Calculated properties

| crystal | symmetry | system | method | remark | result |
|---|---|---|---|---|---|
| HfZrO4 (HZO) | Pc | W_Hf-Al_Zr, modeled as an ordered alloy | r2SCAN | some electrons of Al_Zr–W_Hf(-4) may be the host's own | transition level above valence band (-3/-4) 4.36 eV |
| BiKO2 | C2/c | (010) face, K termination above Bi | r2SCAN | - | tensile surface stress averaged over directions 0.6 N/m |
| Ga0.867Au0.133Sb | F-43m | random mixed crystal | r²SCAN+rVV10 | Its Au was calculated without spin, though such an ion may have a moment. In our three tests the state with spin was the lower, so these values may be a wrong state's | formation energy -0.1 eV per atom |
| Ba2GeS2Te2 | P21/m | (10-1) face, Ba termination above Te and 2 S | r²SCAN+rVV10 | - | outer atoms move out from slab middle (Ba) -0.26 Å |
| α-titanium silicon carbide | - | dilute O_C | r2SCAN | with a chemical potential of -0.99 eV for the replaced atom | heat of solution from its element -4.56 eV |
| CsMnSe3Sm | Cmcm | (011) face, Mn termination above Se, from the bulk band edges | r²SCAN+rVV10 | 4f levels left out | ionization potential 5.1 eV |
| CdNi4Pr | F-43m | (311) face, Ni termination above Pr and, on the other side, Cd termination above 3 Ni | r2SCAN | - | mean surface energy 1.57 J/m²; mean tensile surface stress averaged over directions 2.0 N/m |
| GeTi2 | P-62m | (0001) face, Ti3Ge2 termination above Ti3Ge | r2SCAN | - | work function 3.8 eV |
| As3SbTe6 | P21/m | (10-2) face, Te termination above SbTe | r²SCAN+rVV10 | - | surface energy 0.2 J/m² |
| Al (aluminum) | - | (110) face, half a plane of Al termination above Al | r2SCAN | - | outer atoms move out from slab middle (Al) -0.12 Å |
| beta-boron trioxide | Cmc21 | Li_i, optimal growth conditions for forming the defect | r²SCAN with HSE06 band edges | further charges may be stable | formation energy with Fermi level at valence band top (charge +1) -3.26 eV |
| Cu2CdSiSe2S2 | C2 | N on S's site, in the growth that favours it most | r²SCAN with HSE06 band edges | further charges may be stable | formation energy with Fermi level at valence band top (charge 0) 2.90 eV; formation energy with Fermi level at valence band top (charge -1) 3.47 eV |
| Te3Zr2 | R-3 | (2-1-13) face, 2 Te termination above Zr3Te (out of Zr3Te2) and 2 Te | r²SCAN+rVV10 | - | work function 4.1 eV |
| marcasite ruthenium diphosphide | - | C_P | r²SCAN with HSE06 band edges | further charges may be stable | transition level above valence band (+1/-1) 0.71 eV; transition level below conduction band (+1/-1) 0.35 eV |
| Cl4SSm2 | C2/c | (110) face, Cl termination above SmCl2, from the bulk band edges | HSE06 | 4f levels left out | ionization potential 7.1 eV |
| double perovskite barium indium niobate | - | V_Ba | HSE06 | - | transition level above valence band (0/-2) 0.66 eV; transition level below conduction band (0/-2) 4.46 eV |
| Al8CaNi2 | Pbam | (010) face, Al termination above CaAl | r2SCAN | - | surface energy 1.1 J/m² |
| rhombohedral BiI3 | R-3 | interstitial Cu | r²SCAN+rVV10 with HSE06 band edges | further charges may be stable | transition level above valence band (+2/+1) 0.68 eV; transition level below conduction band (+2/+1) 2.41 eV; transition level above valence band (+1/-1) 2.23 eV; transition level below conduction band (+1/-1) 0.85 eV |
| c-boron nitride | - | Mg_B-Mg_B | HSE06 | - | binding energy (positive if they attract) (Mg_B(0) + Mg_B(0) → Mg_B–Mg_B(0)) 0.42 eV; binding energy (positive if they attract) (Mg_B(-1) + Mg_B(0) → Mg_B–Mg_B(-1)) 0.46 eV; binding energy (positive if they attract) (Mg_B(-1) + Mg_B(-1) → Mg_B–Mg_B(-2)) -0.82 eV |
| AuIn4PdSr2 | Amm2 | (100) face, half a plane of SrAu termination above In | r2SCAN | - | outer atoms move out from slab middle (Sr) -0.08 Å; outer atoms move out from slab middle (Au) -0.51 Å |
| Sr3WO6 | Cc | - | r2SCAN | - | energy above hull 0.0 meV/atom; cohesive energy 6.03 eV/atom; density 6.29 g/cm³; formation energy with spin-orbit coupling -2.988 eV/atom |
| PtSiSr | P213 | V_Pt⁰, Pt-rich | r2SCAN | - | formation energy 3.5 eV |
| AgCuPSe4 | I-4 | (001) face, P termination above 2 Se | r²SCAN+rVV10 | - | work function 5.5 eV |
| V2O5 (vanadium(V) oxide) | Cc | Si_V, 4a site at (0, 0.13, 0) | r²SCAN with HSE06 band edges | - | unpaired electrons (charge +1) 0.00; unpaired electrons (charge 0) 1; unpaired electrons (charge -1) 0.00 |